First-principles data

Crystal & Case & Method & Remark & Mean nearest-neighbor distance of B [Å] & Shortest nearest-neighbor distance of B [Å] & Longest nearest-neighbor distance of B [Å] & Displacement of B from the lattice site [Å] & Mean nearest-neighbor distance of the replaced atom in the undoped host [Å] \\
\hline
heavily doped InGaZnO$_{4}$ (R3m) in which 1.4×10²¹ boron atoms per cm³ replace 11.1% of the indium atoms & crystal with Ga and Zn in separate layers, periodic array of neutral dopants, at the undoped r2SCAN lattice, site symmetry m & DFT (r2SCAN) & not checked against measurements; the cell's shape limits the site symmetry; another form is close in energy, and other methods may prefer it & 2.213 & 1.420 & 3.008 & 1.00 & 2.188 \\